Computed values

lanthanum iridium silicide LaIrSi [I4_1md] by r2SCAN → crystallographic density D_x 9.14 g/cm3, energy above the convex hull of competing phases 72 meV/atom, cohesion energy 6.26 eV per atom, N(E_F) 0.43 per eV per atom
Hf4Ga2C3 [P-3m1] by r2SCAN → magnetic moment 0.00 Bohr magnetons per atom